Simulation summary

Crystal	Case	Method	Remark	Molecular adsorption energy (negative if bound) [eV]
amorphous SiO2 with 4.1 OH per nm²	1-octanethiol adsorbed, 2.90 nm² cell	ωB97M-V//r2SCAN+rVV10	not checked against measurements; one patch of a glass that a learned potential made; the slab has a lower form	-1.04